DFT results

Calculations on BaSrF$_2$I$_2$(11$\bar{2}$0) surface (R$\bar{3}$m, #166) (film 4.3 angstroms in thickness) with PET-MAD-S 1.6 (machine-learned potential) yield a surface energy of 0.18 J/m².

With PBE, we obtain for ordered Sn$_{0.5}$Si$_{0.5}$O$_2$(010) surface (Cmmm, #65) (film 13.0 angstroms in thickness) an ionization energy of 7.27 eV.

Calculations on neutral Sb on the Ga site (Sb$_\text{Ga}$) (site 1 of 3) in Ga$_5$AlSb$_6$ (P2, #3) (calculated in a cell of 24 atoms) with r²SCAN yield a mean outward shift of the defect site's first shell of neighbours of 0.242 Å and a largest shift of a host atom of 0.264 Å.

As measured, ZrN (Fm-3m) has a work function of 3.9 eV. Calculations on the (110) surface of rock-salt ZrN (Fm-3m) (9.7 Å film) with rev-vdW-DF2 yield a work function of 3.06 eV.